Calculated properties

Σ19 (532)[-111] symmetric tilt grain boundary in L12 Al3Sc by LAK + Landauer transport (remark: the same calculation in r2SCAN missed its lab check on pure metals' clean boundaries) => specific resistance 2.50 fΩ m², average reflection probability R 58.5 %, Landauer conductance per unit cross-sectional area 0.2338 ×10¹⁵ S/m²
fcc Cu(111)/H (7.5 atoms/nm²)/fcc Cu(111) interface, listed from the bottom up, close-packed rows parallel, the two leads aligned by LAK + Landauer transport (remark: the same calculation in r2SCAN missed its lab check on sharp joins of pure metals; an idealized interface) => specific resistance 0.157 fΩ m², average reflection probability R 14.9 %, Landauer conductance per unit cross-sectional area 0.9510 ×10¹⁵ S/m²
metal-to-metal interface of bcc W(001) with an interfacial N dose of 8.3 × 10¹⁴ at/cm², listed from the bottom up, close-packed rows parallel by r2SCAN + Landauer transport (remark: this method missed its lab check on sharp joins of pure metals; an idealized interface; it has moments that may be an artifact) => specific resistance 1.23 fΩ m², average reflection probability R 52.2 %, Landauer conductance per unit cross-sectional area 0.4234 ×10¹⁵ S/m²
the Σ19 (532)[-111] symmetric tilt grain boundary in fcc Rh by PBEsol + Landauer transport (remark: the same calculation in r2SCAN missed its lab check) => specific resistance 0.445 fΩ m², average reflection probability R 50.5 %, Landauer conductance per unit cross-sectional area 1.136 ×10¹⁵ S/m²